{"compound": "interstitial S in the subsurface of Al-terminated Al₃Ta(110)", "system": "S in its lowest-energy position at 2.15–5 Å depth, 1.4 atoms nm⁻²", "method": "rev-vdW-DF2", "remark": "metastable, as a structure with a displaced host atom lies over 1 eV lower", "frequency ν of the softest of the three localized S modes with the host held fixed [cm⁻¹]": 308, "middle of the three vibrational frequencies of S (host atoms fixed) [cm⁻¹]": 452, "largest of the three sulfur vibration frequencies in the rigid-lattice approximation [cm⁻¹]": 485}